DFT results

Task: estimate the r2SCAN+rVV10 result for Tl2S in P63/mmc.
Answer: bulk modulus B 19 GPa

Task: estimate the r2SCAN+U result for Mo3ReO12 in P1, #1.
Answer: bulk modulus B 39 GPa

Q: What does r²SCAN give for Mn2FeB2 in P4/mbm?
A: The bulk modulus B is 222 GPa.

Task: estimate the r²SCAN result for ErMo3 in P21/m.
Answer: mean atomic volume 19 Å^3/atom

Task: estimate the r²SCAN result for a (331)-oriented surface of Fe2MoAl in Fm-3m, #225.
Answer: work function 4.4 eV

Q: What does r2SCAN+U+rVV10 give for CrMoF7 in C2?
A: The mean atomic volume is 12 Å^3/atom.

Task: estimate the r2SCAN+U result for MnAlZrO5 in Cc, #9 (remark: the magnetic order is undecided).
Answer: maximum local moment m_max 3.36 μB, μ_0M_s 0.54 T and energetic preference for ferromagnetism over the lowest-lying alternative ordering 0.0 meV per magnetic atom

Task: estimate the r²SCAN result for CrTi2Te2 in I4/mmm.
Answer: bulk modulus B 30 GPa

Task: estimate the r2SCAN+U result for Cu3Ni2Re2O12 in Pn-3, #201.
Answer: mean atomic volume 11 Å^3/atom

Q: What does r²SCAN give for GdBiO3 in P63/mmc, #194?
A: The crystallographic density Dx is 8.20 g cm⁻³, the energy relative to the most stable decomposition products is 192 meV/atom and the E_coh is 5.31 eV/atom.

Q: What does HSE06 give for Li5RuO4 in C2/m, #12?
A: The calculated Eg^dir is 3.29 eV.

Task: estimate the r2SCAN+rVV10 result for a (001)-oriented surface of Cs2SrCdI6 in I4/m, #87.
Answer: surface energy σ 0.2 J/m²

Task: estimate the r²SCAN result for YMo2N5 in Pmmn.
Answer: crystallographic density Dx 5.37 g cm⁻³, energy relative to the most stable decomposition products 86 meV/atom, E_coh 5.69 eV/atom and Fermi-level density of states 0.01 per eV per atom

Q: What does r2SCAN+rVV10 give for a (10-10)-oriented surface of MoAgSbS in P63mc, #186?
A: The work function is 4.7 eV.

Task: estimate the optB86b-vdW result for Re4Sb2Se11 in P1.
Answer: crystallographic density Dx 7.34 g cm⁻³ and energy relative to the most stable decomposition products 46 meV/atom

Q: What does r2SCAN, harmonic give for VCo3Be2 in Cmcm, #63?
A: The lowest zone-centre optical mode frequency calculated with r2SCAN (negative if imaginary) is 168 cm^-1, the highest optical phonon frequency at the Gamma point calculated with r2SCAN without LO/TO splitting is 551 cm^-1, the DFT (r2SCAN) frequency of the lowest-lying period-doubling lattice mode (imaginary taken as negative) is 103 cm^-1, the phonon ω_min (r2SCAN, negative if imaginary, else 0) is 0 cm^-1, the highest frequency in the r²SCAN phonon dispersion is 551 cm^-1 and the average phonon frequency ⟨ω⟩ calculated with r2SCAN is 328 cm^-1.